{"formula": "CoOsF6", "sg": "#148", "case": "(11-20) surface plane, 13.0 Å thin film", "xc": "r²SCAN+rVV10", "magnetic moment [μB per atom]": 0.72}
{"formula": "SrCaRuCuO6", "sg": "#146", "xc": "r2SCAN meta-GGA", "magnetic moment [μB per atom]": 0.41}
{"formula": "TiV2C2", "case": "(11-20)-oriented slab, around 7 Å in thickness, indices relative to the ordered structure's axes, outermost Ti exchanged for Mo", "xc": "DFT-LDA", "magnetic moment [μB per atom]": 0.04}
{"formula": "Ti2PdCu2Zn2", "sg": "#166", "case": "(10-11) surface plane, 10.8 Å thin film", "xc": "HISS", "magnetic moment [μB per atom]": 0.39}
{"formula": "BaSrCaRuO6", "sg": "#216", "xc": "DFT-LDA", "remark": "not the ground state", "magnetic moment [μB per atom]": 0.00}
{"formula": "Co", "sg": "#191", "xc": "DFT-LDA", "magnetic moment [μB per atom]": 1.56, "observed": "Co (P63/mmc): saturation moment per atom = 1.72 μB (bulk)"}
{"formula": "KLiMnCl6", "sg": "P312", "case": "(11-20) surface, 12.5 Å film", "xc": "r²SCAN+rVV10", "magnetic moment [μB per atom]": 0.33}
{"formula": "BaIrSbO6", "sg": "P312", "case": "(11-20) surface, 10.6 Å film", "xc": "BLYP", "magnetic moment [μB per atom]": 0.11}